- V_Rh migration along the CsCl-type RhAl Σ3(111)[1-10] STGB: DFT (r2SCAN) (remark: not checked against measurements) point-defect segregation energy from bulk RhAl (negative if exothermic) -0.22 eV